DFT results

- reaction Rh(EtCp)* + O* → Rh* + cyclo[C(CH2CH3)CH(O)CHCHCH]* on Rh(100): rev-vdW-DF2 (remark: this method puts whole depositions too far uphill) reaction energy relative to isolated adsorbed species, without coadsorbate interactions 0.46 eV
- SiF4* → SiF3* + F* on Cl-precovered, Si-terminated TaSi2(10-12) (3.9 Cl/nm²), 1.53 nm² cell: harmonic transition-state theory on r2SCAN+rVV10//rev-vdW-DF2 (remark: the same calculation in rev-vdW-DF2 missed its lab check on clean surfaces' barriers) 200 °C forward rate constant, log10(k/s⁻¹) 6.2, 300 °C forward rate constant, log10(k/s⁻¹) 7.2, 400 °C forward rate constant, log10(k/s⁻¹) 7.8, log10(k_rev/s⁻¹) at 300 °C, per site at unit coverages 3.4, log₁₀ of the reaction probability per gas-surface collision at 300 °C, without blocking by the layer -5.2
- NH3* → NH2* + H* on Mo(321) precovered with 6.3 I/nm², 1.11 nm² cell: optB88-vdW//rev-vdW-DF2 (remark: the same calculation in rev-vdW-DF2 missed its lab check on clean surfaces' barriers; the barrier may be too high, as the path starts above the reactants' lowest state; the layer rearranges into a higher form than its reference, and a lower one may exist; any barrier to entering the layer is left out) ETS relative to the gas-phase reactant 0.17 eV
- Ti5Si3 (space group P63/mcm), Ga on Si's site: PBEsol on r2SCAN geometries (remark: not checked against measurements) solution energy of Ga relative to bulk Ga and bulk Si 0.96 eV